First-principles data

PBE0 run on m-ZrO2, substitutional N impurity at the O site next to a substitutional Ta impurity at the Zr site (remark: N_O–Ta_Zr(+8) may not be converged; N_O–Ta_Zr(+6) may not be converged) finished: (8+/6+) transition level above the valence band = 0.65 eV
DD-RSH-CAM run on RhSF (P3m1), F on S's site (remark: further charges may be stable) finished: (+/-) transition level above the valence band = 1.28 eV, (+/-) transition level below the conduction band = 1.10 eV